Computed values

Hf (Fm-3m) by DFT-LDA => DOS at the Fermi level 1.429 states/eV per atom, average vF 4.891 10⁵ m/s
bcc Sn (Im-3m), at 0.5 GPa by PW91 => DOS at the Fermi level 0.602 states/eV per atom, average vF 14.49 10⁵ m/s
MnPtPd2Co4 (Pmmm) by DFT (PBE) => DOS at the Fermi level 1.212 states/eV per atom, spin polarization near EF -66.59 %, largest single-site spin moment (m_max) 3.353 μB
VRuO4 (Cmmm, #65) by r2SCAN meta-GGA => DOS at the Fermi level 0.583 states/eV per atom
WIr (P4/nmm, #129) by DFT (PBEsol) => DOS at the Fermi level 0.624 states/eV per atom, average vF 5.223 10⁵ m/s
WVS2Te2 (P3m1, #156) by DFT-LDA => DOS at the Fermi level 0.364 states/eV per atom, spin polarization near EF -52.88 %, largest single-site spin moment (m_max) 0.567 μB
NbSnS2Se2 (P-6m2), at 6 GPa by DFT-LDA (remark: doubtful) => DOS at the Fermi level 0.435 states/eV per atom
TiNbGe2 (Amm2, #38), (100)-plane biaxial strain: +1.5% by DFT (PBE) => DOS at the Fermi level 0.584 states/eV per atom, average vF 4.692 10⁵ m/s, E_strained − E_unstrained 4.363 meV atom⁻¹, ⟨σ∥⟩ (tension positive) 2.597 GPa
SnGe (F-43m), at 1.5 GPa by DFT (PBE) => DOS at the Fermi level 0.036 states/eV per atom
VWO5 (I4mm) by DFT (PBEsol) => DOS at the Fermi level 0.316 states/eV per atom
ZrNbC2 (R-3m, #166), +1.5% strain along the [0001] axis, no transverse cell relaxation by DFT (PBE) => DOS at the Fermi level 0.345 states/eV per atom, average vF 6.575 10⁵ m/s, E_strained − E_unstrained 3.800 meV atom⁻¹, uniaxial tensile stress (negative in compression) 7.146 GPa
CaRuO3 (calcium ruthenium trioxide) (Pm-3m, #221), at the lattice parameters of SrRuO3 by r2SCAN meta-GGA => DOS at the Fermi level 0.228 states/eV per atom, spin polarization near EF -65.85 %, largest single-site spin moment (m_max) 1.186 μB